First-principles data

monoclinic tritin tetroxide [P21/c]; r²SCAN+rVV10; exfoliation energy 25.4 meV/Å²; exfoliation energy 51 meV/atom; layer ionisation energy 5.62 eV; layer electron affinity 2.43 eV
orthorhombic intermetallic YPdGa(100) surface [Pnma], top layer half a layer of Y, then Ga; r2SCAN; work function 3.41 eV
tetragonal sodium lithium copper bromide (NaLi2CuBr4) [I-42m], V_Br center; r²SCAN+rVV10 with HSE06 band edges (remark: further charges may be stable); emission width at 300 K (hole capture at charge -1) 0.56 eV
In0.754Al0.246P [F-43m], random alloy; HSE06; gaps to the conduction edge at other points (X) 2.34 eV
orthorhombic H3O5LiS [Pna21], O_i center, in the growth that favours it most; r²SCAN with HSE06 band edges; formation energy with Fermi level at valence band top (charge +2) 1.27 eV; formation energy with Fermi level at valence band top (charge +1) 1.54 eV; formation energy with Fermi level at valence band top (charge 0) 3.49 eV; formation energy with Fermi level at valence band top (charge -1) 5.68 eV; formation energy with Fermi level at valence band top (charge -2) 10.23 eV
kroehnkite Na2Cu(SO4)2·2H2O(010) surface, top layer H, then O, from the bulk band edges; r2SCAN; ionization energy 6.58 eV
monoclinic silicon disulfide [P21/c], P_S center, site 4e at 0.25 0.14 0.49; HSE06; transition level above valence band (+1/0) 1.28 eV; transition level below conduction band (+1/0) 2.81 eV; transition level above valence band (0/-1) 2.24 eV; transition level below conduction band (0/-1) 1.84 eV
trigonal magnesium zinc oxide (Mg2ZnO3) [P-3m1], Cl_O center, site 2d at 1/3 2/3 0.83; r²SCAN with HSE06 band edges; transition level above valence band (+1/0) 4.94 eV; transition level below conduction band (+1/0) 0.02 eV